A substitutional In impurity at the Si site in V₆SiC₃ (space group #11) (1 out of 4) was studied in DFT-LDA, where its density of states within about 0.4 eV of the Fermi energy equals 0.681 states/eV per atom.

Within r2SCAN meta-GGA, a substitutional Nb impurity at the Al site in B2 ruthenium monoaluminide (1 out of 16) is found to have a density of states within about 0.4 eV of the Fermi energy of 0.703 states/eV per atom.

A substitutional Co impurity at the Ru site in calcium ruthenium zinc boride CaRu₂Zn₂B (space group #123) (1 out of 8) was studied in r2SCAN+rVV10, where its density of states within about 0.4 eV of the Fermi energy equals 0.584 states/eV per atom.

Within r2SCAN+rVV10, a substitutional Ta impurity at the Mn site in L10 manganese aluminum (1 out of 16) is found to have a density of states within about 0.4 eV of the Fermi energy of 0.519 states/eV per atom, a spin polarisation of the electronic states near the Fermi level of -33.50 % and a largest on-site spin moment of 3.051 μB.

the strontium palladium antimonide Sr₃Pd₄Sb₄ (space group #71) was studied in r2SCAN+SOC, where its density of states within about 0.4 eV of the Fermi energy equals 0.446 states/eV per atom.

Co substituting for Cu in orthorhombic Cu2GeSe3 (space group Imm2) (10% Co) was studied in DFT-LDA, where its density of states within about 0.4 eV of the Fermi energy equals 0.274 states/eV per atom, its spin polarisation of the electronic states near the Fermi level equals -24.33 %, its net magnetic moment of the simulation cell (spin only) equals 2.179 μB and its largest on-site spin moment equals 1.793 μB.

the Fe-Co-Al compound FeCo₆Al₅ (space group #12) was studied in r2SCAN meta-GGA, where its density of states within about 0.4 eV of the Fermi energy equals 0.402 states/eV per atom, its spin polarisation of the electronic states near the Fermi level equals 30.43 % and its largest on-site spin moment equals 3.023 μB.

A substitutional Mg impurity at the Ca site in Ca-Pt-Al compound Ca₂PtAl₃ (space group #166) (12.5% Mg doping) was studied in HSE06 hybrid DFT, where its density of states within about 0.4 eV of the Fermi energy equals 0.345 states/eV per atom.

Within DFT (PBEsol), Ti2V4Pd3 (space group Fmm2) is found to have a density of states within about 0.4 eV of the Fermi energy of 1.380 states/eV per atom and an energy relative to the composition-weighted average of Ti₂Pd and V₂Pd in their I4/mmm forms of 19.91 meV/atom.

Within r2SCAN meta-GGA, the Mg-Ga-Sn compound Mg₁₄GaSn (space group #123) is found to have a density of states within about 0.4 eV of the Fermi energy of 0.380 states/eV per atom.

S substituting for Ni (site 2 of 2) in La4Ni3O8 (space group I4/mmm) (1 in 6) was studied in r2SCAN meta-GGA (remark: doubtful: this method may have relaxed the cell to another structure than the given one), where its density of states within about 0.4 eV of the Fermi energy equals 0.119 states/eV per atom, its spin polarisation of the electronic states near the Fermi level equals -20.12 %, its net magnetic moment of the simulation cell (spin only) equals 4.002 μB and its largest on-site spin moment equals 0.894 μB.

Within AM05, the Mn-Ir compound Mn₃Ir (space group #221) is found to have a density of states within about 0.4 eV of the Fermi energy of 1.721 states/eV per atom, a spin polarisation of the electronic states near the Fermi level of 2.89 % and a largest on-site spin moment of 3.106 μB. Experimentally, it has an ordered moment of 2.6 μB (L12 (AuCu3 type), for Mn).